Calculated properties

Within r2SCAN+rVV10, Hf0.5Zr0.5O2 in the centrosymmetric orthorhombic Pbcn structure with gallium substituting for 3.12% of the cations and fluorine for 1.56% of the anions (stress-free, one quasi-random Zr16Hf15GaO63F cell) is found to have an effective coordination number of gallium of 5.7, a mean bond length of gallium atoms of 1.991 Å, an effective coordination number of hafnium of 5.8, a mean bond length of hafnium atoms of 2.080 Å, an effective coordination number of zirconium of 5.8 and a mean bond length of zirconium atoms of 2.094 Å. Within r2SCAN-D4//ωB97X-D3(BJ), the gas-phase dissociative ionization e⁻ + MoCl2(OMe) → MoCl(OMe)⁺ + Cl + 2 e⁻ (remark: not checked against measurements) is found to have a 0 K thermochemical threshold energy of 11.60 eV. gaseous Ta(OH)4⁻ (singlet, anion of: tetrahydroxotantalum) was studied in ωB97X-D3(BJ), where its distance from the tantalum centre to a ligand oxygen atom equals 1.982 Å, its smallest ∠(O–Ta–O) equals 90 deg and its largest angle subtended at Ta by two O atoms equals 180 deg. Within PBEsol, polar orthorhombic (Pca21) ZrO2 with Yb on 18.8% of the cation sites and compensating vacancies on 4.69% of the O sites (stress-free, one quasi-random Zr26Yb6O61 cell, single domain, axis 1 the long one and 3 along the polarization as counted from fluorite) (remark: not checked against measurements; the polar phase is strongly distorted; functionals disagree widely) is found to have a 33 component of the piezoelectric strain tensor d of 1.2 pm/V and an effective piezoelectric coefficient d33,f of a clamped film along c of 0.80 pm/V.